Computed values

With DFT (r2SCAN), we obtain for the S_O–Sr_Hf complex in monoclinic hafnia (charge 0, on the O site with 3 Hf at 2.04 to 2.14 Å) (remark: such values missed their lab check, which had only other elements) an initial-state Hf 4f core-level binding energy shift relative to the pristine crystal for an atom 2.7 Å from the defect center of 0.31 eV, an initial-state Hf 4f core-level binding energy shift relative to the pristine crystal for an atom 2.9 Å from the defect center of 0.28 eV and an initial-state Hf 4f core-level binding energy shift relative to the pristine crystal for an atom 3.1 Å from the defect center of -0.13 eV. Calculations on surface Al(C2H5)3 splitting into Al(C2H5)2 and C2H5, all adsorbed, on Al/Sc-terminated Al3Sc(111) precovered with 2.5 acac per nm² (2.03 nm² cell, acac: acetylacetonate) with RPBE//rev-vdW-DF2 (remark: the layer rearranges into a higher form than its reference, and a lower one may exist; the reactant is unbound in this method, so this means little) yield an activation energy from the adsorbed reactant of 1.03 eV. Calculations on an O atom (bonded to 3 Ga at 1.81 to 2.25 Å) in amorphous Ga2O3 (defect-free, quenched sample 8) with HSE06 on r²SCAN geometries (remark: such values missed their lab check; a learned potential made the glass) yield a C_Q (e²qQ/h) of ¹⁷O of 5.78 MHz. With DFT (r2SCAN), we obtain for interstitial H near the interface of amorphous Al2O3 on ZnO(11-20) (2.7 Å into the amorphous Al2O3 from interface 1, bonded to 1 O at charge +1, bonded to 2 Al at charge -1) (remark: one site in one model; not converged with the cell's size; the same calculation in HSE06 missed its lab check) a disproportionation energy U_eff for 2 D^q → D^(q+1) + D^(q−1), q = 0 of -4.65 eV. With LAK ΔSCF on r²SCAN geometries, we obtain for an O atom (neighbours Ga at 1.82 Å (which has 5 O), Ga at 1.86 Å (5 O), In at 2.07 Å (5 O); 3.01 Å from the defect) at an O vacancy (charge 0; the missing O was bonded to 1 In and 2 Ga; nearest metals Ga at 1.6 Å, Ga at 1.6 Å, In at 2.3 Å, Ga at 3.5 Å and Ga at 3.8 Å) in amorphous In-Ga-Zn oxide (In:Ga:Zn = 2:3:1) (remark: not checked against measurements; a learned potential made the glass) an O 1s core-level binding energy shift relative to the O average in the defect-free film of -0.36 eV. Calculations on a vacant O site with Cl introduced at the defect near the boundary between Al2O3 and (001)-oriented Si (0.2 Å into the amorphous Al2O3 from interface 1, the upper (001) face of Si against Al2O3) with hybrid DFT (HSE06) (remark: one site in one model) yield a total spin magnetization in charge state -1 of 0.00 μ_B, a distance from the Cl atom to its nearest bonded neighbor, Al, in the -1 charge state of 2.130 Å and a Q(Cl) from IAO analysis, charge state -1 of -0.26 e. Calculations on Sn on Te's site in BiSbTe3 (P2/m) (an ordered alloy, on the 2n site with 1 Sb + 2 Bi neighbours at a mean 3.04 Å) with DD-RSH-CAM (remark: a further charge may be stable; this method missed its lab check) yield a lowest stable defect charge state of -2 e. With r²SCAN+rVV10, we obtain for Pca2₁ ZrO2 with Ba on 6.25% and Ta on 12.5% of the cation sites (stress-free, one quasi-random Zr26Ta4Ba2O64 cell, lowest unconstrained path found for polarization reversal in 32 formula units) a volume per cation site at the transition state of 35.04 Å³ and a calculated band gap Eg (at the transition state) of 3.98 eV. With DFT (r2SCAN), we obtain for O on Se's site next to P on Se's site in 2H-WSe2 (P63/mmc) (2H polytype, at the measured lattice, charge 0, C1 symmetry, local vibrational mode: the 4th highest of 7, mainly a stretch of W-P) a mode kinetic energy fraction on the defect P of 0.85, a fraction of the mode's kinetic energy on a W atom 2.40 Å from the defect's P atom of 0.09 and a polar angle θ of the displacement relative to c (defect P) of 32 deg. With DFT (r2SCAN), we obtain for InGaZnO4 (R3m) with B on 11.1% of the Zn sites (1.4×10²¹ cm⁻³) (crystal with Ga and Zn in separate layers, periodic array of neutral dopants, at the undoped r2SCAN lattice, a competing form, site symmetry 1) (remark: not checked against measurements) an energy relative to the preferred form with site symmetry m of 0.02 eV, a mean nearest-neighbour distance of boron of 1.730 Å, a min. NN distance of B of 1.405 Å, a longest B nearest-neighbor bond length of 2.675 Å and a magnitude of the B off-centring from the lattice site of 0.61 Å. Calculations on the Al_Si–Na_i complex in quartz (silica) (P3_221, trigonal) (charge 0) with DFT (r2SCAN) yield a net atomic charge from Bader analysis for one Si atom 4.2 Å from the center of the defect of 3.25 e. Calculations on an additional hafnium atom in the amorphous Ta50Si20N30 matrix (relaxed from the largest voids, mean over sites) with RPBE on r²SCAN geometries (remark: the same calculation in r2SCAN missed its lab check; a learned potential made the glass; other atoms move most in some hops; a lower path may be missing; single hops understate the barrier to diffusion) yield a lowest hopping barrier (single jump) of 2.36 eV. Calculations on the etch reaction ScF3(s) + NH3(g) → ScF2(NH2)(g) + HF(g) of bulk solid ScF3 (Pm-3m) with r²SCAN+rVV10 yield a net reaction energy per atom removed of 5.05 eV. Calculations on the Ta(CH3O)4(HCHO) + H2 abstraction channel of the gas-phase H + Ta(CH3O)5 reaction with ωB97M-V//ωB97X-D3(BJ) (remark: this method missed its lab check on transition metals' reaction enthalpies) yield a H(products) − H(reactants) at 298 K of -40.4 kJ/mol, a reaction Gibbs energy ΔrG at 100 °C and 1 bar of -49.3 kJ/mol, a reaction Gibbs energy ΔrG at 200 °C and 1 bar of -51.9 kJ/mol, a reaction Gibbs energy ΔrG at 300 °C and 1 bar of -54.7 kJ/mol and a reaction Gibbs energy ΔrG at 400 °C and 1 bar of -57.5 kJ/mol. Calculations on the S_As–v_Ga complex in CuAu-I ordered InGaAs2 (an ordered alloy, in its lowest form at each charge) with DD-r²SCAN (remark: not checked against measurements) yield a lowest eigenvalue of the elastic dipole tensor in charge state 0 (positive for lattice expansion) of -8.3 eV, a second-largest principal component of the elastic dipole tensor for charge state 0 (positive if the defect expands the lattice) of -6.1 eV and a highest principal component of the elastic dipole tensor, P_max (charge state 0, positive for expansion of the host) of 1.2 eV. Calculations on the recoil ejection of Al from the surface of initially bare Al(111), then modified (added F: 29.0 per nm²) (kick along the outward normal to the Al atom, which has 6 Al-F and 3 Al-Al bonds to the surface and lies 0.98 Å below the highest atom, 0.83 nm² cell at 0 K, one trajectory after a recoil of 22.91 eV) with r²SCAN molecular dynamics yield a sphere-integrated magnetic moment on the Al after 4.28 fs of 0.00 μ_B, a sphere-integrated magnetic moment on the Al after 8.94 fs of 0.00 μ_B, a sphere-integrated magnetic moment on the Al after 13.04 fs of 0.15 μ_B, a sphere-integrated magnetic moment on the Al after 18.05 fs of 0.27 μ_B, a sphere-integrated magnetic moment on the Al after 22.48 fs of 0.28 μ_B and a sphere-integrated magnetic moment on the Al after 28.44 fs of 0.15 μ_B. With rev-vdW-DF2, we obtain for adsorbed N2 on Mo(110) with preadsorbed CH2CHCH2 at 2.7 per nm² (1.12 nm² cell) a closest N(ads)–Mo(surf) contact of 2.06 Å and a N–N bond length in the adsorbate of 1.33 Å. Calculations on a Zn atom (neighbours O at 2.03, 2.05, 2.07, 2.29 and 2.31 Å; H at 1.69 Å; nearest metal Zn at 2.77 Å; 1.69 Å from the defect) at an O vacancy holding one H (charge -1; as H on metal; the missing O was bonded to 1 In, 2 Ga and 1 Zn; nearest metals Ga at 1.8 Å, In at 1.9 Å, Ga at 2.3 Å, Zn at 2.3 Å and Ga at 3.5 Å) in amorphous oxide with a metal composition of In:Ga:Zn = 3:2:1 with HSE06 on r²SCAN geometries (remark: such values missed their lab check; a learned potential made the glass; metals trap two of the electrons, and in HSE06 such forms are almost never as stable as charge +1) yield a ⁶⁷Zn C_Q of -7.7 MHz and an EFG asymmetry parameter η of 0.79. Calculations on SiGe (F-43m) at 6.25% O occupancy of the Si site (1.5×10²¹ O atoms per cm³) (ordered alloy, periodic array of neutral dopants, at the undoped r2SCAN lattice, site symmetry mm2, no spin-orbit coupling) with HSE06 on r²SCAN geometries (remark: not checked against measurements; the host is distorted throughout the cell; another form is close in energy, and other methods may prefer it) yield an undoped-host L-valley offset EL − Ec of 0.426 eV. With r²SCAN with a full core hole, we obtain for an O atom (of a hydroxyl; neighbours Ga at 1.89 Å (which has 4 O), Zn at 2.03 Å (4 O), Zn at 2.13 Å (5 O); H at 1.018 Å; 1.02 Å from the defect) at interstitial H (charge +1; as a hydroxyl; nearest metals Ga at 2.2 Å, Zn at 2.4 Å, Zn at 2.4 Å, Zn at 2.5 Å and In at 2.7 Å) in InGaZnO4 (amorphous, quench rate = 3 K/ps) (1 eV broadening, energy scale calibrated to ZnO's measured peak) (remark: not checked against measurements; a learned potential made the glass) a peak photoabsorption cross section in the single-peaked O K-edge spectrum of 1.56 Mb. Calculations on the saddle-point configuration for an inward F hop at the (Co,Si)-terminated CoSi(100) surface (the most weakly bound atom of an adsorbed layer of 5.1 F atoms/nm² (4 per cell), with the others left on the surface, between its most stable site on the surface and that up to 2.15 Å deep) with rev-vdW-DF2 (remark: the saddle leads to a state with another adatom moved) yield a F height above the topmost atoms of the clean surface of -1.04 Å, a minimum F–Si interatomic distance of 1.81 Å, a minimum F–Co interatomic distance of 1.93 Å, a nearest-neighbor F–F distance between this atom and the rest of the layer of 3.93 Å and a partial charge on F from Bader analysis of -0.87 e. Calculations on the previously adsorbate-free (110) face of rutile-structure GeO2 loaded with 3.7 HBr per square nanometer (1.07 nm² cell) with r²SCAN+rVV10 (remark: from a provisional projection; sensitive to the slab's thickness) yield an average Br–Ge ICOHP of added Br bonded to 1 Ge of -4.74 eV and an ICOBI_avg (Br–Ge) for added Br with 1 Br–Ge bonds of 0.68. Calculations on an ordered monolayer of the alcohol C10H5F17O (R-OH → RO* + ½ H2, R = 1H,1H,2H,2H-perfluorodecyl) on pristine Ru(0001) (2.65 molecules per nm², 1 per cell) with rev-vdW-DF2 (remark: not checked against measurements) yield a per-molecule reaction energy ΔEr (from the uncoated surface and gaseous reactant, ΔEr < 0 favorable) of -1.49 eV, a ΔE_rxn per unit area (vs uncoated surface + gas, negative if exothermic) of -3.9 eV/nm² and a substrate workfunction (WF) before SAM deposition of 5.35 eV. Calculations on HfN(100) slab, initially bare, with F surface coverage of 29.4 atoms per square nanometre (0.81 nm² cell) with r²SCAN+rVV10 (remark: a rebuilt layer, which a real surface needn't reach; the slab may be too thin) yield a mean Bader charge of added F bonded to 2 Hf of -0.75 e and a r(F-Hf), average bond length for added F atoms bonded to 2 Hf of 2.103 Å. With DFT (r2SCAN), we obtain for a Ga atom (bonded to 5 O; 2.36 Å from the defect) at interstitial H (charge -1; as a hydroxyl; nearest metals Ga at 2.4 Å, Ga at 2.6 Å, In at 2.6 Å, Ga at 2.7 Å and In at 3.0 Å) in amorphous In-Ga oxide (In:Ga = 1:2) (remark: not checked against measurements; a learned potential made the glass; metals trap two of the electrons, and in HSE06 such forms are almost never as stable as charge +1; without the cell's charged background, about 0.2 eV higher per unit of positive charge; with the core hole its sign may differ) an initial-state contribution to the Ga 1s binding energy shift from the average over Ga atoms in the defect-free film of 0.42 eV and a defect-induced initial-state shift in the Ga 1s binding energy of the same atom of 0.08 eV. With r²SCAN with HSE06 band edges, we obtain for a Sb_Zn center in MgZn7Se8 (F-43m, cubic) (an ordered alloy, on the 4b site with 4 Se neighbours at a mean 2.47 Å) (remark: a charge may not be stable) a lowest stable defect charge state of -1 e. With r²SCAN+rVV10, we obtain for a hexagonal wurtzite Al0.67Sc0.33N(0001) slab between the Ti-terminated (111) surfaces of two TiN electrodes shorted together (8 cation planes thick, ordered alloy with zigzag chains of the rarer cation, rock-salt TiN strained to fit the film, single domain, with Mg in place of all the outermost cations at its top interface, polarized toward the top interface, planes counted from the interface that the polarization points away from) (remark: not checked against measurements; the electrode is strained by up to 5.6%; an interface reacted) a layer-projected DOS at the Fermi energy, cation layer 7 of 0.043 per eV per cation and a layer-projected DOS at the Fermi energy, cation layer 8 of 0.026 per eV per cation. With PBEsol ΔSCF on r²SCAN+rVV10 geometries, we obtain for a surface Al atom (bonded to 3 O, and to N of the adsorbate; 2.2 Å below the adsorbate-free surface's top heavy atom) beside the adsorbed product of the step O-H* + Zr(NMe2)4 → O-Zr(NMe2)3* + HNMe2 on α-Al2O3(0001) with mixed termination after chlorination, 5.1 terminal Cl and 5.1 bridging OH per square nanometre (coverage 0.73 per nm²) (remark: its lab check passed, but had no case like this; its calibration, in a metal, may not carry over; the product may have lower forms) an Al 2p3/2 BE (vs. E_vac of the adsorbate-free surface, one-point calibration to experiment) of 80.73 eV. With rev-vdW-DF2, we obtain for Ir(cyclo[CH2CHCHCHCHCH])(EtCp) at Ir(100) (remark: this method missed its lab check; an adsorbate's ring lies on the surface, and has nearly left its metal) a formation energy relative to Ir(s), CH4(g) and H2(g) of 9.25 eV. Calculations on o-Hf0.5Zr0.5O2 (Pca2₁, polar) ((011) film at +1% biaxial strain, one quasi-random Hf16Zr16O64 cell, uniform polarization reversal with the polar and spacer layers swapping roles) with DFT (r2SCAN) (remark: the same calculation in r2SCAN+rVV10 missed its lab check; real films switch at far lower fields) yield an intrinsic Ec from the steepest slope of the path (forward) of 13.3 MV/cm and a backward-switching intrinsic Ec, from the steepest gradient of the energy–polarization path of 12.8 MV/cm. With r²SCAN on HSE06 geometries, we obtain for the Ge_Al–Sc_Al complex in wurtzite aluminum nitride (P6_3mc, hexagonal) (charge 0, spin 1/2, about C1 symmetry, nucleus: N with 2 Al at 1.84 to 1.86 Å, 1 Ge at 1.89 Å and 1 Sc at 2.08 Å, 1.89 Å from the atom with the most spin) (remark: this charge is never the stable one) a net spin within the atom's Voronoi cell of 0.110 electrons. Calculations on Ga on Si's site next to Si on C's site in 4H-SiC (P63mc) (in its lowest form at each charge) with DFT (r2SCAN) (remark: not checked against measurements) yield a defect relaxation volume for q = 0 of 18.2 Å³, a formation energy sensitivity to equibiaxial tensile strain in the (001) plane for the defect with charge 0, ∂E_form/∂ε of -426 meV/%, a minimum ∂E_form/∂ε over orientations, uniaxial tension along [100] with lateral relaxation, charge state 0 of -232 meV/% and a strain sensitivity of the defect formation energy under [100] uniaxial tensile stress, signed maximum over orientations (q = 0) of -140 meV/%.